First-principles data

Q: What does r2SCAN+rVV10 give for the etch step *SnF + HF(g) → *SnF-F + H (on 1 O) (HF splitting its H-F bond; once the site has reacted with 1 HF) on bare (110)-oriented rutile SnO$_2$ surface (simulation cell of 1.29 nm²) (remark: not checked against measurements; sensitive to the slab's thickness)?
A: The reactant adsorption energy (negative if bound) is -1.20 eV and the reaction energy ΔE$_r$ (product relative to isolated reactants) is -0.55 eV.

Task: estimate the r2SCAN result for an O atom (bonded to 1 In and 3 Zn; 3.64 Å from the defect) at an O vacancy (charge +2; the missing O was bonded to 1 In and 3 Zn; nearest metals Zn at 2.1 Å, Zn at 2.1 Å, In at 2.5 Å, Zn at 2.8 Å and In at 3.3 Å) in amorphous indium-zinc oxide (1:3 In:Zn) (remark: not checked against measurements; a learned potential made the glass; without the cell's charged background, about 0.2 eV higher per unit of positive charge; with the core hole its sign may differ).
Answer: initial-state O 1s core-level binding energy shift relative to the O average in the defect-free film 0.08 eV and initial-state ΔBE(O 1s) vs. the same atom without the defect 0.07 eV

Task: estimate the LAK with a full core hole on r2SCAN geometries result for an O atom (neighbours Ga at 1.81 Å (which has 4 O), Ga at 1.87 Å (6 O), Ga at 1.93 Å (5 O)) in amorphous In-Ga oxide (In:Ga = 1:2) (defect-free, quenched sample 2, 1 eV broadening, energy scale calibrated to ZnO's measured peak) (remark: such values missed their lab check; a learned potential made the glass).
Answer: X-ray absorption onset E$_{onset}$ at the O K edge (0.25 Mb criterion) 533.01 eV, absorption-weighted mean photon energy ⟨E⟩ at the O K edge from 528 to 548 eV 539.18 eV, O K-edge XAS peak position (1st of 2 peaks) 535.5 eV and absorption peak position E$_{peak}$ at the O K edge (peak 2 of 2) 543.5 eV

Task: estimate the HISS result for substitutional Al on the Ga site near the interface of Al$_{0.25}$Ga$_{0.75}$N grown pseudomorphically on GaN(0001) (1.6 Å into the GaN from interface 2 (N-face (000-1) GaN against Al$_{0.25}$Ga$_{0.75}$N), site bonded to 4 N) (remark: one site in one model; shallow levels aren't counted).
Answer: defect charge q stable over the whole GaN bandgap 0.00 e

Task: estimate the rev-vdW-DF2 result for Si3H8 adsorbed on Si-terminated C54-TiSi2(111) precovered with 15.4 F per nm² (1.36 nm² cell) (remark: this method missed its lab check on clean surfaces; the surface itself rearranges; the layer rearranges into a lower form than its reference; an adsorbed state may be short-lived; it may split as it lands; the layer has a lower arrangement that the search missed; may include a further rebuilding of the surface; it binds differently on the clean surface).
Answer: weakening of adsorption relative to the clean surface (positive if weaker) 0.49 eV

Task: estimate the G0W0@ωB97X-D3(BJ)//ωB97X-D3(BJ) result for gaseous Si(SH)4 (name: tetrakis(sulfanyl)silane) (remark: not checked against measurements).
Answer: binding energy of occupied level 9, counted from the highest, with levels of like energy grouped 22.6 eV and binding energy of occupied level 10, counted from the highest, with levels of like energy grouped 24.1 eV

Task: estimate the optB88-vdW//rev-vdW-DF2 result for the reaction Rh(MeCp)(chd)* → Rh(MeCp)* + chd* on Rh(111) precovered with 10.2 H per nm² (1.57 nm² cell, chd: 1,3-cyclohexadiene) (remark: the same calculation in rev-vdW-DF2 missed its lab check on clean surfaces' barriers; any barrier to entering the layer is left out; the saddle is mainly another motion than the bond's breaking).
Answer: transition-state level on the energy profile, with the gas-phase reactant as zero 0.05 eV

Q: What does BEEF-vdW on rev-vdW-DF2 geometries give for an ordered monolayer of the alcohol C10H5F17O (R-OH → RO* + ½ H2, R = 1H,1H,2H,2H-perfluorodecyl) on clean Ag(111) single-crystal surface (coverage 3.47 molecules nm⁻², 1 per surface cell) (remark: this kind of calculation missed its lab check; such changes were mostly too negative)?
A: The change in work function after coating (Δφ) is 1.45 eV.